We ran r2SCAN with HSE06 band edges on Y on In's site in YIn3S6 [P21/m] (site 2e at 0.98 0.25 0.7, in the growth that favours it most) and found that its formation energy in the +2 charge state with the Fermi level at the valence band maximum is 0.06 eV, its formation energy in the +1 charge state with the Fermi level at the valence band maximum is -0.02 eV and its formation energy in the 0 charge state with the Fermi level at the valence band maximum is 0.04 eV.
When the complex formed by an Al vacancy and Si on the Al site in theta-aluminum oxide is calculated with PBE0 (remark: the host may rearrange around Si_Al–v_Al(-1)), the (−1/−2) CTL above the VBM is 2.35 eV.
We ran r2SCAN on the (100) surface plane of strontium magnesium iron oxide Sr4MgFe3O12 [Im-3m] (MgFe3O8 termination above O) and found that its vacuum work function is 6.31 eV.
When the (110) surface plane of magnesium vanadium oxide Mg4VO5 [I4/m] (a half layer of VO termination above MgO) is calculated with r2SCAN+U, the specific surface energy is 1.95 J/m^2.
We ran r2SCAN on the (11-20) surface of Sc3RhGa3Ge2 [P-62m] (ending in Ga over 2 Sc) and found that its vacuum work function is 3.23 eV.
When a (110)-oriented K2NiF4-type Sr2FeO4 surface (a half layer of O termination above Sr2FeO2) is calculated with r2SCAN, the O surface-atom displacement along the outward normal, referenced to the slab center is -0.23 angstrom.
We ran r2SCAN on the (0001) surface plane of palladium telluride Pd6Te [R-3m] (Pd termination above Pd, Pd, Pd and Pd) and found that its vacuum work function is 4.87 eV.
When a (110)-oriented orthorhombic AIS surface (AgS termination above AgS and InS, from the bulk band edges) is calculated with HSE06, the electron affinity χ is 5.20 eV.
When a (01-15)-oriented barium nickel vanadate surface [R-3] (O termination above 2 O, from the bulk band edges) is calculated with HSE06, the ionization potential is 8.00 eV.
When a (100)-oriented AgAsSeS surface [Pm] (S termination above As) is calculated with r2SCAN, the vacuum work function is 5.43 eV.
We ran r2SCAN+rVV10 with HSE06 band edges on Ga on the Ge site in Ge2TeSe [R3m] (3a (0, 0, 0.17)) and found that its (0/−1) CTL above the VBM is 0.01 eV and its (0/−1) CTL below the CBM is 0.44 eV.
We ran r2SCAN on the (110) surface plane of yttrium carbide Y4C3 [I-43d] (a half layer of Y termination above Y) and found that its direction-averaged surface stress (tensile positive) is 1.8 N/m.